First-principles data

With r2SCAN+rVV10, we obtain for Bi3SbSe3Te3 (Pm, No. 6) a calculated minimum direct band gap of 0.710 eV. With GGA-PBEsol, we obtain for NiCrSb (P-62m, No. 189) (-0.5% biaxial strain in the (0001) plane) a total magnetic moment per atom of 1.04 μ_B/atom. Calculations on a two-dimensional (2D) nanosheet of In2TeSe with r2SCAN+D3(BJ) (remark: doubtful) yield an electron affinity χ of 3.90 eV. Calculations on Sb2STe2 (R3m, No. 160) (+2.25% biaxial strain in the (0001) plane, other dimensions held) with SevenNet-0+D3(BJ) (machine-learned potential) yield an E_strain of 7.523 meV atom⁻¹ and an average in-plane stress (tensile positive) of 1.753 GPa. With GGA-PBEsol, we obtain for PbK2IF6 (Fm-3m, No. 225) an E_form of -1.93 eV atom⁻¹. Calculations on Cd2ZnSSe2 (Cm) with HSE06@PBE yield a calculated bandgap of 1.62 eV. With PET-OMAD-S (machine-learned potential), we obtain for Os2CdZn4Ga (R-3m) (at 8 GPa) an atomic volume of 13.6 Å³/atom. Calculations on Nb2CaSrO6 (Fm-3m, No. 225) with GGA-PBEsol yield an atomic volume of 12.8 Å³/atom.